hafnium titanium germanide Hf<sub>2</sub>TiGe<sub>2</sub> (#127), C<sub>i</sub>[0] defect, 30-atom supercell, referenced to the pure elements / DFT-PBEsol / energy of formation: -1.48 eV
zirconium titanium carbide ZrTi<sub>5</sub>C<sub>6</sub> (#12), N<sub>C</sub> defect (site 1 of 2), substituted fraction x = 1/18 / OFR2 (remark: doubtful: it includes the strain energy of another functional's geometry) / ΔE<sub>sub</sub>: -2.21 eV